DFT results

O-vacancy defect near the interface between SiO2 and Si(001), 0.0 Å into the Si from interface 1, total charge 0, reaction: Si-Si + NH3 → Si-NH2 + H-Si
functional: r²SCAN
remark: one path at one site in one model; the bonds that change differ from those named; may include a change elsewhere in the stack; more than one step, with one saddle converged; only H's modes are counted, with one too many at the saddle; not checked against measurements
zero-point correction to the forward barrier (with hydrogen): -0.158 eV
zero-point correction to the forward barrier (with deuterium): -0.112 eV
zero-point correction to the reverse barrier (with hydrogen): -0.027 eV
zero-point correction to the reverse barrier (with deuterium): -0.019 eV
zero-point correction to the reaction energy (with hydrogen): -0.131 eV
zero-point correction to the reaction energy (with deuterium): -0.092 eV